{"compound": "gadolinium technetium silicide GdTcSi", "space_group": "P4/nmm, tetragonal", "method": "r2SCAN", "mean Bader effective charge QB of Gd [e]": 1.39, "mean Bader effective charge QB of Tc [e]": -0.77, "mean Bader effective charge QB of Si [e]": -0.62}
{"compound": "V-Fe-Zn compound V3Fe4Zn", "space_group": "R-3m, rhombohedral", "method": "r2SCAN", "mean Bader effective charge QB of V [e]": 0.83, "mean Bader effective charge QB of Fe [e]": -0.56, "mean Bader effective charge QB of Zn [e]": -0.24}
{"compound": "barium palladium arsenide BaPd5As2", "space_group": "Immm, orthorhombic", "method": "r2SCAN", "mean Bader effective charge QB of Ba [e]": 1.32, "mean Bader effective charge QB of Pd [e]": -0.21, "mean Bader effective charge QB of As [e]": -0.12}
{"compound": "Nb4FeRu5", "space_group": "C2/m", "method": "r2SCAN", "mean Bader effective charge QB of Nb [e]": 1.21, "mean Bader effective charge QB of Fe [e]": -0.20, "mean Bader effective charge QB of Ru [e]": -0.92}
{"compound": "cadmium tetrahydroborate (Cd(BH4)2)", "space_group": "P4_2nm, tetragonal", "method": "r2SCAN", "mean Bader effective charge QB of Cd [e]": 1.16, "mean Bader effective charge QB of B [e]": 1.76, "mean Bader effective charge QB of H [e]": -0.59}
{"compound": "Pr2GeO4(CN2)", "space_group": "P-1, triclinic", "method": "r2SCAN", "mean Bader effective charge QB of Pr [e]": 2.28, "mean Bader effective charge QB of Ge [e]": 2.40, "mean Bader effective charge QB of C [e]": 1.74, "mean Bader effective charge QB of O [e]": -1.36, "mean Bader effective charge QB of N [e]": -1.62}
{"compound": "Sr-Ag-Sn compound Sr3Ag4Sn4", "space_group": "Immm, orthorhombic", "method": "r2SCAN", "mean Bader effective charge QB of Sr [e]": 1.42, "mean Bader effective charge QB of Ag [e]": -0.64, "mean Bader effective charge QB of Sn [e]": -0.42}
{"compound": "Ag-In-Sn compound Ag8InSn2", "space_group": "C2/m, monoclinic", "method": "r2SCAN", "mean Bader effective charge QB of Ag [e]": -0.12, "mean Bader effective charge QB of In [e]": 0.41, "mean Bader effective charge QB of Sn [e]": 0.26}
{"compound": "Rb3HgNp3S8", "space_group": "C2/m", "method": "r2SCAN+rVV10", "mean Bader effective charge QB of Rb [e]": 0.82, "mean Bader effective charge QB of Hg [e]": 0.58, "mean Bader effective charge QB of Np [e]": 2.00, "mean Bader effective charge QB of S [e]": -1.13}
{"compound": "AgBi2O3F", "space_group": "P2_1/m, monoclinic", "method": "r2SCAN+rVV10", "mean Bader effective charge QB of Ag [e]": 0.57, "mean Bader effective charge QB of Bi [e]": 1.94, "mean Bader effective charge QB of O [e]": -1.21, "mean Bader effective charge QB of F [e]": -0.82}
{"compound": "RhV2Te6", "space_group": "C2/m", "method": "r2SCAN+rVV10", "mean Bader effective charge QB of Rh [e]": -0.19, "mean Bader effective charge QB of V [e]": 1.12, "mean Bader effective charge QB of Te [e]": -0.34}
{"compound": "AgSnTeS4", "space_group": "Imma, orthorhombic", "method": "r2SCAN", "mean Bader effective charge QB of Ag [e]": 0.49, "mean Bader effective charge QB of Sn [e]": 1.45, "mean Bader effective charge QB of Te [e]": 1.16, "mean Bader effective charge QB of S [e]": -0.78}